Q: What does r2SCAN+rVV10 give for CaFe2O4-type SrY2O4?
A: The incompressibility is 123 GPa.

Task: estimate the DFT (r2SCAN) result for NiSc24Se24S23 (P1).
Answer: incompressibility 51 GPa

Q: What does r2SCAN+rVV10 give for Te3SeO8 (P-1, triclinic)?
A: The incompressibility is 44 GPa.

Task: estimate the r2SCAN+U result for Ba3Ti4O9 (C2, monoclinic).
Answer: incompressibility 132 GPa